Simulation summary

| formula | system | theory | remark | core-level O 1s binding-energy shift (relative to its element's mean in the defect-free film) [eV] |
|---|---|---|---|---|
| amorphous InGaZnO4 with a low mass density of 5.53 g cm⁻³ | O atom (neighbours Ga at 1.94 Å (which has 3 O), Ga at 1.94 Å (4 O), Zn at 2.17 Å (4 O), In at 2.27 Å (4 O); 2.7 Å from the defect) at an O vacancy holding one H (charge +1; as H on metal; the missing O was bonded to 1 In and 2 Ga; nearest metals Ga at 1.8 Å, Ga at 1.8 Å, In at 2.2 Å, Zn at 3.4 Å and In at 3.4 Å) | HSE06 ΔSCF on r²SCAN geometries | not checked against measurements; a learned potential made the glass; without the cell's charged background, about 0.2 eV higher per unit of positive charge | 1.46 |